Simulation summary

* TaF5/Si3H8 thermal ALD of TaSi2 (TaF5 dosed first) on Si-terminated TaSi2(10-12), doses: 10 Pa for 2 s then 100 Pa for 10 s, with 5 s purges: a mean-field microkinetic model on rev-vdW-DF2 (worse than guessing on published processes) (remark: this model missed its lab check; some by-products' volatility is assumed; saturation is unsure, as dense layers rebuild the surface; self-limited growth; the amount may depend on the film's assumed reach) net growth per cycle (GPC) of Ta at 400 °C 11 atoms/nm²